Simulation summary

| Crystal | Space group | Method | Total magnetic moment per atom [Bohr magnetons per atom] |
|---|---|---|---|
| dolomite C2CaMgO6 | - | r2SCAN+rVV10 | 0.00 |
| HPt2Ra2 | P-6m2 | DFT (r2SCAN) | 0.00 |